Computed values

Formula; Space group; System; Theory; Remark; Electron affinity χ [eV]
ordered InSe₀.₅S₀.₅; P-3m1; nanosheet, 1L nanosheet; PBE+D3(BJ); doubtful; 4.40
beta-NaS; P6₃/mmc; (11-20) surface, 4.5 Å thick; HSE06@PBE; -; 1.72
Pb2OFCl; Cmme; (110) surface, 8.0 Å film; GGA-PBE; -; 2.99
C2 K2 Pt1; P-3m1; (11-20) surface, 7.6 Å thick; r²SCAN; -; 2.18